Ba3ZrTi2Se9 (P4mm), +2.4% biaxial strain in the (100) plane, other dimensions held / DFT (r2SCAN) / electronic density of states near the Fermi level (within about 0.4 eV) 0.174 states/eV per atom
Mn₃TeO₆ (R3) / DFT-PBEsol / total magnetic moment per atom 0.50 μ_B/atom
rutile TaO₂ (P4₂/mnm), at 6 GPa / DFT-PBEsol / a-axis lattice constant 4.923 angstrom / lattice parameter c 2.832 angstrom / mass density 10.31 g/cm^3 / average nearest-neighbor distance 1.992 angstrom / shortest Ta–neighbor distance in the first coordination shell 1.992 angstrom / longest Ta bond length in the first coordination shell 2.055 angstrom; vs measured: TaO2 (tetragonal, P42/mnm) at ambient pressure: a = 4.709, c = 3.065 Å, density 10 g/cm³ (298 K)
BiSb₃STe₂Se₃ (Cm) / MACE-MPA-0 (machine-learned potential) (remark: doubtful: it includes the strain energy of another functional's geometry) / E_form -0.16 eV per atom